compound; space group; case; method; electron affinity χ [eV]
cubic ZnTa2N4(100) surface; Fd-3m, no. 227; terminated by half a plane of Zn over 2 N, from the bulk band edges; HSE06; 4.65
Sr2LaSbO6; P21/c; (001) surface, ending in O over 2 Sr, O, 2 O, LaSb, 2 O, O, 2 Sr, O and O, from the bulk band edges; r2SCAN; -0.05
monoclinic C16H12CdCl2N4O2(10-1) surface; C2/c, no. 15; terminated by H over H (out of CH), half a plane of C, C (out of CH), H (out of CH), half a plane of C, C (out of CH), H and C, from the bulk band edges; r²SCAN+rVV10; 2.21
monoclinic Bi2MnSe4(001) surface; C2/m, no. 12; terminated by Se over Bi, from the bulk band edges; r²SCAN+rVV10; 3.85
tetragonal Zn2SnGeN4(001) surface; I-4, no. 82; terminated by Sn (out of ZnSn) over 2 N, from the bulk band edges; HSE06; 3.76
monoclinic BaSnO2(100) surface; P21/c, no. 14; terminated by Sn over O, from the bulk band edges; HSE06; 2.30
monoclinic C14H14Cl2N4Pb(001) surface; P2/c, no. 13; terminated by H over C, NH, C (out of CCl), 2 H, CH, C, H, C, H, CN, C, C, CN, H, C, H, C, CH, 2 H, CCl, NH, C, H, Pb, H, C, NH, CCl and 2 H, from the bulk band edges; HSE06; 3.54
orthorhombic KNa2FeO3(001) surface; Pnma, no. 62; terminated by 2 Na over O, from the bulk band edges; HSE06; -1.54